Calculated properties

At the r2SCAN level, MgCdSi2P4 (I-4) shows a cell volume per atom of 21.0 Å^3/atom.